Calculated properties

## triclinic CaO5Si2, Al(Si), Wyckoff position 1a (0, 0, 0)
r2SCAN with HSE06 band edges results
remark: further charges may be stable
unpaired electrons (charge 0): 1
unpaired electrons (charge -1): 0.00

## orthorhombic disilver sulfate, N(O)
r2SCAN with HSE06 band edges results
unpaired electrons (charge +1): 2
unpaired electrons (charge 0): 1
unpaired electrons (charge -1): 0.00

## monoclinic AsFHg2O4 [C2/c], Vac(Hg), 8f lattice site located at 0.15, 0.39, 0.84
r2SCAN with HSE06 band edges results
unpaired electrons (charge +1): 1
unpaired electrons (charge 0): 0.00
unpaired electrons (charge -1): 1
unpaired electrons (charge -2): 0.00

## delafossite copper(I) gallium oxide, Cu(Ga)
r2SCAN with HSE06 band edges results
remark: further charges may be stable
unpaired electrons (charge 0): 2
unpaired electrons (charge -1): 1

## orthorhombic Mg2GeO4 (magnesium orthogermanate) [Imma], Vac(O), 8i site at (0.22, 0.25, 0.0)
r2SCAN with HSE06 band edges results
unpaired electrons (charge +2): 0.00
unpaired electrons (charge +1): 1
unpaired electrons (charge 0): 0.00

## diamond-cubic Ge [Fd-3m], interstitial Cr
r2SCAN with HSE06 band edges results
remark: further charges may be stable
unpaired electrons (charge +1): 5

## monoclinic Ca9CdO10 [C2/m], Li(Ca), Wyckoff position 2a (0, 0, 0)
r2SCAN with HSE06 band edges results
remark: further charges may be stable
unpaired electrons (charge 0): 1
unpaired electrons (charge -1): 0.00

## monoclinic GeO6Ta2 [Cc], Ga(Ge)
r2SCAN with HSE06 band edges results
unpaired electrons (charge +1): 0.00
unpaired electrons (charge 0): 1
unpaired electrons (charge -1): 0.00

## triclinic BaP10Si7 [P1], K(Ba)
r2SCAN with HSE06 band edges results
remark: further charges may be stable
unpaired electrons (charge 0): 1
unpaired electrons (charge -1): 0.00

## orthorhombic Ni3S8Ta2 [Pbam], Ta(i)
r2SCAN with HSE06 band edges results
remark: further charges may be stable
unpaired electrons (charge +3): 2
unpaired electrons (charge +2): 3

## monoclinic Se5Te [C2], N(Se), 4c position, (x, y, z) = (0.11, 0.61, 0.34)
r2SCAN+rVV10 with HSE06 band edges results
unpaired electrons (charge 0): 1
unpaired electrons (charge -1): 0.00

## orthorhombic As2BaZn2, As(Zn), 4c position, (x, y, z) = (0.05, 0.25, 0.62)
r2SCAN with HSE06 band edges results
unpaired electrons (charge +1): 0.00
unpaired electrons (charge 0): 1
unpaired electrons (charge -1): 0.00

## triclinic Ge2MgO5 [P-1], Li(Mg)
r2SCAN with HSE06 band edges results
remark: further charges may be stable
unpaired electrons (charge 0): 1
unpaired electrons (charge -1): 0.00

## orthorhombic CuRb2Se4Ta [Fddd], Cu(Ta)
r2SCAN+rVV10 with HSE06 band edges results
unpaired electrons (charge +1): 1
unpaired electrons (charge -2): 2

## RhTe6I3 [R-3c], Se on I's site
r2SCAN+rVV10 with HSE06 band edges results
remark: further charges may be stable
unpaired electrons (charge 0): 1
unpaired electrons (charge -1): 0.00

## cubic dysprosium sesquioxide, Co(i)
r2SCAN with HSE06 band edges results
unpaired electrons (charge +4): 1
unpaired electrons (charge +3): 0.00
unpaired electrons (charge +2): 3
unpaired electrons (charge +1): 2
unpaired electrons (charge 0): 1
unpaired electrons (charge -1): 0.00

## perovskite yttrium orthoscandate, Zr(Y)
r2SCAN with HSE06 band edges results
unpaired electrons (charge +1): 0.00
unpaired electrons (charge 0): 1
unpaired electrons (charge -1): 0.00
unpaired electrons (charge -2): 1
unpaired electrons (charge -3): 0.00

## tetragonal Ag2CdSe4Si [I-42m], Se(Si)
r2SCAN+rVV10 with HSE06 band edges results
remark: further charges may be stable
unpaired electrons (charge 0): 0.00
unpaired electrons (charge -1): 1
unpaired electrons (charge -2): 0.00

## monoclinic C10H10Na2O8S2 [P21/c], Vac(H), site multiplicity 4, Wyckoff letter e, coordinates 0.32 0.24 0.87
r2SCAN+rVV10 with HSE06 band edges results
unpaired electrons (charge 0): 1
unpaired electrons (charge -1): 0.00

## InAl7N8 [Cm], Sn on In's site
r2SCAN with HSE06 band edges results
remark: further charges may be stable
unpaired electrons (charge +1): 0.00
unpaired electrons (charge 0): 1

## tetragonal CdMgTe4Zn2 [I-42m], Li(Cd)
r2SCAN+rVV10 with HSE06 band edges results
remark: further charges may be stable
unpaired electrons (charge 0): 1
unpaired electrons (charge -1): 0.00

## tetragonal AlN (aluminium nitride) [P42/mnm], Cr(Al)
r2SCAN with HSE06 band edges results
unpaired electrons (charge +2): 1
unpaired electrons (charge +1): 2
unpaired electrons (charge 0): 3
unpaired electrons (charge -1): 4

## tetragonal AsB2P [P-4m2], P(B)
r2SCAN with HSE06 band edges results
unpaired electrons (charge +2): 0.00
unpaired electrons (charge +1): 1
unpaired electrons (charge 0): 0.00

## MgMoN2 [P63/mmc], Co on Mg's site
r2SCAN with HSE06 band edges results
unpaired electrons (charge 0): 3
unpaired electrons (charge -1): 2